[r2SCAN, of the electrons alone, at long wavelengths] post-aragonite SrCO3 in Pmmn: real part of the refractive index = 1.716, linear birefringence = 0.178 [observed: SrCO3 (aragonite type, Pnma): refractive index 1.62 (average over the principal directions); SrCO3 (strontianite, Pnma): size of the birefringence 0.15 (single crystal, at 589 nm)]
[r2SCAN, of the electrons alone] PbPo in Fm-3m: real part of the refractive index = 5.917, linear birefringence = 0.000
[r2SCAN, of the electrons alone] orthorhombic SnCl2 in Pnma: real part of the refractive index = 2.084, linear birefringence = 0.256
[r2SCAN, of the electrons alone, at long wavelengths] Na2HPO4 in Pmn21: real part of the refractive index = 1.447, linear birefringence = 0.058 [observed: Na2HPO4 (P21/m): refractive index 1.525 (at 589 nm, greatest principal value)]